Computed values

lanthanum yttrium ruthenium silicide (LaYRu2Si2) in P4mm by GGA-PBEsol (remark: without LO-TO splitting) → highest Γ-point phonon frequency 359 cm-1
niobium tungsten germanide (NbWGe) in P-62m by PBEsol+DMFT → calculated band gap Eg 0.00 eV
Sr3Na3AsSb2 in P-62m by HSE (remark: without LO-TO splitting) → highest Γ-point phonon frequency 202 cm-1
ZnSbS3 in C2/m by sX-LDA → calculated band gap Eg 0.54 eV
Ge3Si2C in P3m1 by HSE (remark: doubtful: it includes the strain energy of another functional's geometry) → ΔHf 0.37 eV/atom
CaHOAt in C2/m by r2SCAN+D3(BJ) → reciprocal of the direction-averaged inverse hole effective mass 0.718 mₑ
cubic CdSe in F-43m, (111) biaxial strain, ε = +1.5% by HSE → calculated Eg (direct) 1.385 eV [measured: unstrained CdSe (sphalerite, F-43m): band gap = 1.7 eV (300 K, direct)]
GaBNSb in P3m1 by GGA-PBEsol (remark: doubtful) → intraband plasma frequency ωp (isotropic average) 2.790 eV, ωp ∥ c 1.947 eV, ρ × λ parallel to the c axis 73.94 10⁻¹⁶ Ω m²